A surface Mo atom (bonded to 10 Mo, and to 2 C of the adsorbate; level with the adsorbate-free surface's top heavy atom) beside intact adsorbed Mo(CO)6 on bare Mo(110) (coverage 0.89 per nm²) was studied in r2SCAN ΔSCF on r2SCAN+rVV10 geometries (remark: its lab check passed, but had no case like this; partly dissociated, with a bond stretched by over 18%), where its molybdenum 3d5/2 electron binding energy below the Fermi level after calibration against a single experimental peak equals 227.58 eV, its Mo 3d5/2 core-level shift with respect to the substrate line equals -0.31 eV, its ΔBE_initial(Mo 3d5/2) vs. substrate peak equals -0.24 eV and its final-state contribution to the Mo 3d5/2 core-level shift relative to the substrate peak equals -0.07 eV.